DFT results

Calculations on SiTa2 in I4/mcm, tetragonal with PBEsol yield an atomic volume of 15.8 A^3/atom.

Calculations on AgAlCuFeS4 in I-4, tetragonal (periodic 1/1 multilayer) with SevenNet-l3i5 (machine-learned potential) (remark: not the ground state) yield an atomic volume of 20.1 A^3/atom.

Calculations on Cu3SiSr in P4/nmm, tetragonal with r2SCAN yield an atomic volume of 17.5 A^3/atom.

Calculations on ZrTiNi2Pd2 in Cmmm (1 + 1 superlattice) with MACE-MPA-0 (machine-learned potential) yield an atomic volume of 15.4 A^3/atom.